Calculated properties

When Sc$_2$FeCuCo$_4$C$_2$ (space group I4/mmm) is calculated with PBEsol (remark: doubtful: the cell and its end members may not have kept one structure), the energy of mixing from ScFeCo2C and ScCuCo2C in the P4/mmm structure is -5.960 meV/atom.